Computed values

Formula	Space group	Case	Method	Result
4H-silicon carbide	-	complex of a H interstitial defect and a Ga dopant on a Si site, 4H host, C1-symmetric defect of net charge 0	PBEsol at r2SCAN's lattice	H–C bond length at the defect 1.122 Å
bixbyite indium oxide	Ia-3	complex of a H interstitial defect and a C dopant on an O site, C1 geometry, q = -1	PBEsol at r2SCAN's lattice	H–C bond length at the defect 1.111 Å
zinc-blende indium phosphide	-	complex of a H interstitial defect and a C dopant on a P site, q = 0, C3v	PBEsol at r2SCAN's lattice	defect bond length d_H-C from a single-k-point calculation in the 64-site supercell 1.121 Å